First-principles data

Zn2Rh5Ti in I4/mmm, #139 was studied in GGA-PBEsol (remark: without LO-TO splitting), where its highest optical phonon frequency at Γ equals 255 cm-1.